First-principles data

Task: estimate the DFT-HSE06 result for Al on B's site next to B on N's site in h-BN in P63/mmc (at the measured lattice, charge +3, spin 1/2, about Cs symmetry, nucleus: N with 3 B at 1.52 Å and 1 Al at 1.98 Å, 4.0 Å from the atom with the most spin).
Answer: isotropic part of the nitrogen-14 hyperfine tensor 10.1 MHz, ¹⁴N dipolar HFCC A$_{dip}$ (A∥ = A$_{iso}$ + 2A_dip) 1.08 MHz, e²Qq/h (¹⁴N) 0.52 MHz, EFG asymmetry (V$_{xx}$ − V$_{yy}$)/V$_{zz}$ 0.26, Voronoi spin population of the atom 0.020 electrons and site-projected net spin of s character (PAW sphere) 0.003 electrons

Q: What does DD-PBE0 on HSE06 geometries give for the $\mathrm{Al_{Ga}}$–$\mathrm{Ca_{Ga}}$ complex in gallium mononitride (charge 0, spin 1/2, about C1 symmetry, nucleus: N with 3 Ga at 1.96 to 1.98 Å and 1 Ca at 2.26 Å, with the most spin)?
A: The isotropic part of the nitrogen-14 hyperfine tensor is 24.9 MHz, the ¹⁴N dipolar HFCC A$_{dip}$ (A∥ = A$_{iso}$ + 2A_dip) is 34.0 MHz, the e²Qq/h (¹⁴N) is 3.56 MHz and the Voronoi spin population of the atom is 0.716 electrons.